DFT results

Crystal, System, Method, Remark, Result
amorphous HfO2 and amorphous SiO2 between TiN(001) electrodes with 1.7 more O per nm², N atom (bonded to 1 Ti at 1.91 Å and 2 Hf at 1.96 to 2.07 Å; 0.1 Å from the defect's centre; 2.0 Å into the amorphous HfO2 from the electrode's outer plane) at an O vacancy (2.1 Å into the amorphous HfO2 from the electrode's outer plane) in a stack, LAK ΔSCF on r2SCAN geometries, atoms' shifts narrowly missed their lab check; one small model of the interface; includes a wider rearrangement of the stack; atoms move off their sites, N 1s core-level shift relative to the same atom in the defect-free structure -0.85 eV
Cu(111) (clean surface), "N atom (bonded to 3 H, and to Cu of the surface) of intact adsorbed NH3, adsorption density 1.14 nm⁻²", r2SCAN ΔSCF on r2SCAN+rVV10 geometries, not checked against measurements, "EB(N 1s) + Φ(adsorbate-free surface) − EB(N 1s of N bonded to 3 H in gas-phase NH3) -0.63 eV; nitrogen 1s chemical shift (initial-state part, relative to nitrogen bonded to 3 H in NH3 vapour, after adding the work function of the surface without adsorbates) 2.75 eV; N 1s binding-energy shift due to final-state effects, relative to nitrogen bonded to 3 hydrogen atoms in gaseous NH3, after adding the work function of the surface without adsorbates -3.38 eV"
TiN(001)/a-HfO2/TiN(001) stack with 5.2 extra O atoms per nm², N atom (bonded to 5 Ti at 2.05 to 2.17 Å; 3.5 Å from the defect's centre; in the electrode's outer plane) at Al on Hf's site (3.1 Å into the amorphous HfO2 from the electrode's outer plane) in a stack, r2SCAN ΔSCF, "atoms' shifts narrowly missed their lab check; one small model of the interface; the stack has a lower, rebuilt form; includes a wider rearrangement of the stack", N 1s core-level shift relative to the same atom in the defect-free structure -0.17 eV
β-silicon nitride, "nearest-neighbor P_Si–P_Si pair, charge -2, atom: N with 1 P at 1.53 Å and 1 Si at 1.66 Å, 1.5 Å from the defect", PBEsol ΔSCF on r2SCAN geometries, such values missed their lab check, N 1s core-level shift relative to the same site in the perfect crystal -2.02 eV; N 1s XPS chemical shift vs. the mean of all nitrogen sites in the defect-free crystal -2.30 eV
silicon (100) surface in the 2×1 reconstruction with one hydrogen atom bonded to each dimer atom, "N atom (in C6H18N3Zr; bonded to 2 C and Zr; one of 3 alike) of the adsorbed product of the step Si-H* + Zr(NMe2)4 → Si-Zr(NMe2)3* + HNMe2, adsorption density 0.85 nm⁻²", HSE06 ΔSCF on r2SCAN+rVV10 geometries, not checked against measurements; the product may have lower forms, N 1s binding energy shift with respect to N bound to 2 C and one Zr in gas-phase TDMAZr 0.09 eV
gallium nitride, "Mg_Ga, charge -1, atom: N with 3 Ga at 1.91 Å and 1 Mg at 2.03 Å, 2.0 Å from the defect", HSE06 ΔSCF on r2SCAN geometries, such values missed their lab check, ΔBE(N 1s) vs. defect-free bulk -1.05 eV
slab of Al0.25Ga0.75N with Si3N4-covered polar faces, N atom (bonded to 3 Si at 1.73 to 1.86 Å; 3.0 Å from the defect's centre; 3.9 Å into the amorphous Si3N4 from the interface at the N face (000-1) of Al0.25Ga0.75N) at an N vacancy (charge +2; spin moment 1 μB; 1.8 Å into the amorphous Si3N4 from the interface at the N face (000-1) of Al0.25Ga0.75N) in a stack, PBEsol ΔSCF on HSE06 geometries, atoms' shifts narrowly missed their lab check; one small model of the interface; the mean of any spin-split line, N 1s core-level shift relative to the same atom in the defect-free structure 0.97 eV
α-cristobalite SiO2(101) with OSiMe3 and OH coverages of 2.4 and 2.4 nm⁻², "N atom (in a molecule with no bond to the surface; bonded to 2 C; accepting an H bond from O) of intact adsorbed pyridine, adsorption density 0.61 nm⁻²", HSE06 ΔSCF on r2SCAN+rVV10 geometries, not checked against measurements; one of several forms of this termination, core-level N 1s binding-energy shift (relative to N bonded to 2 C in gaseous pyridine) -0.08 eV
hydroxylated m-HfO2(-111) slab with 2.3 singly coordinated and 2.3 bridge-bonded OH groups per nm² of surface, "N atom (in C6H17HfN2O; bonded to 2 C and Hf, and to Hf of the surface) of the adsorbed product of the step O-Hf(NEtMe)3* + H2O → O-Hf(NEtMe)2(OH)* + HNEtMe (earlier: Hf(NEtMe)4 binds at O-H and loses NEtMe as HNEtMe), adsorption density 0.76 nm⁻²", r2SCAN ΔSCF on r2SCAN+rVV10 geometries, not checked against measurements; the product may have lower forms, N 1s binding energy shift vs. N bound to 2 C and Hf in gaseous TEMAH 0.27 eV; nitrogen 1s chemical shift (initial-state part only) vs. N bonded to 2 C and Hf in gas-phase tetrakis(ethylmethylamino)hafnium 1.20 eV; screening part of the N 1s CLS (ref. N bonded to 2 C and Hf in TEMAH gas) -0.93 eV
Ru(0001) with one hcp-bound O atom per four top-layer Ru atoms (2×2 periodicity), "N atom (bonded to 2 C and Si) of intact adsorbed SiMe3(NEt2), adsorption density 0.99 nm⁻²", RPBE ΔSCF on r2SCAN+rVV10 geometries, not checked against measurements; the hole is probably overscreened in this small cell, "core-level N 1s binding-energy shift (relative to N bonded to 2 C and Si in gaseous SiMe3(NEt2), after adding the adsorbate-free surface's work function) -0.23 eV"
hydroxylated m-ZrO2(-111) at a bridging OH coverage of 4.5 nm⁻², "N atom (in C6H18N3O3Zr; bonded to 2 C and Zr) of the adsorbed product of the step O-Zr(NMe2)3* + O3 → O-Zr(NMe2)2(NMeCH2-OOOH)* (earlier: Zr(NMe2)4 binds at O-H and loses NMe2 as HNMe2), adsorption density 0.75 nm⁻²", HSE06 ΔSCF on r2SCAN+rVV10 geometries, not checked against measurements; the product may have lower forms, N 1s binding energy shift with respect to N bound to 2 C and one Zr in gas-phase TDMAZr -0.49 eV
bare a-InGaZnO4, "N atom (in C6H18N3Si; bonded to 2 C and Si; one of 2 alike) of reacted SiH(NMe2)3 (split into C6H18N3Si (on O and Zn) and H (on Ga)), adsorption density 0.86 nm⁻²", HSE06 ΔSCF on r2SCAN+rVV10 geometries, "not checked against measurements; one small patch, and a learned potential made the glass; other products may be lower", N 1s core-level shift relative to N bonded to 2 C and Si in gas-phase SiH(NMe2)3 0.62 eV